| crystal | space group | case | theory | remark | κL (⊥ c, 300 K) [W/m-K] | lattice thermal conductivity along the c axis at 300 K [W/m-K] |
|---|---|---|---|---|---|---|
| wurtzite aluminum nitride | P63mc | Se substituting for N (SeN), q = +1, n_def = 1 × 10²⁰ cm⁻³, no scattering by free carriers | PBEsol (partly with r2SCAN force constants) + T-matrix and Boltzmann transport | the same calculation in r2SCAN missed its lab check on dopants that give free carriers; the defect's scattering is probably a little low | 119 | 117 |